| Crystal | Functional | Remark | Result |
|---|---|---|---|
| AlGaP (68.75% Al)/AlGaP (6.25% Al) heterojunction (substrate: GaP(110)) | HSE06 + spin-orbit coupling | - | CBM of Al0.0625Ga0.9375P relative to Al0.6875Ga0.3125P 0.390 eV; VBM of Al0.6875Ga0.3125P relative to Al0.0625Ga0.9375P -0.361 eV; computed E_g(Al0.6875Ga0.3125P) 2.19 eV; computed E_g(Al0.0625Ga0.9375P) 2.22 eV |
| SnS/PtTe2 vdW heterojunction | HSE06 with r2SCAN's spin-orbit shift | - | computed E_g(PtTe2) 0.646 eV; computed E_g(SnS) 2.13 eV |
| cubic Na(110) on top of tetragonal GeO2(110) | r2SCAN+rVV10 | - | shortest film–substrate distance 2.22 Å; interfacial dipole -3.89 eV |
| GaW on amorphous Al2O3 | r²SCAN | a learned potential made the glass | vacuum work function of the separated metal slab 4.38 eV; work of adhesion W_ad for rigid separation 0.664 J/m² |